{"formula": "w-aluminum nitride", "case": "lithium on the aluminum site (Li_Al), charge -2", "xc": "r2SCAN", "Li-N bond length (3 nearest N atoms) [Å]": 2.02, "radial force constant kr between Li and each of its 3 nearest N neighbours [eV/Å²]": 2.0, "interatomic distance r(Li–N) to the 4th closest N atom [Å]": 2.06, "spring constant along the line from lithium to the 4th closest nitrogen atom [eV/Å²]": 1.3}